DFT results

compound & case & method & remark & result \\
\hline
CH$_3$N(ads) on Ti$_5$Si$_3$(0001) with Si/Ti termination & - & rev-vdW-DF2 & this method missed its lab check; the program warned about an electronic state & formation energy taking CH$_4$(g), NH$_3$(g) and H$_2$(g) as reference states -1.35 eV \\
H at an O vacancy site in amorphous In Zn oxide with In and Zn in the atomic ratio 2:1 & mean over sites, Fermi level at the conduction band minimum, against ½O2 and ½H2 & HSE06 hybrid DFT & a learned potential made the glass; not checked against measurements & energy required to form the defect in charge state +1 2.40 eV \\
O at an interstitial site in a-InGaZnO$_4$ & at a site where it rests at charge 0 as a peroxide ion, with O bonded to Zn at 1.97 Å, Zn at 2.02 Å, In at 2.52 Å, and O bonded to Ga at 1.92 Å, In at 2.23 Å, Fermi level at the conduction band minimum, against ½O2 & HSE06 hybrid DFT & a learned potential made the glass; not checked against measurements, and a related check on crystals missed; a single hole may be bound too weakly; one site in one model; a lower form of another sort isn't counted & energy required to form the defect in charge state -1 0.62 eV \\
SiH$_3$ adsorbed on the Mo(110) surface & - & r²SCAN+rVV10//rev-vdW-DF2 & the same calculation in rev-vdW-DF2 missed its lab check & formation energy relative to SiH$_4$(g) and H$_2$(g) -2.36 eV \\